DFT results

Task: estimate the DFT-HSE06 result for a neutral Cd-on-Zn antisite (site 5 of 5) in Cd3Zn5Te8 (R3m) (48-atom cell, from the pure elements).
Answer: formation energy 0.02 eV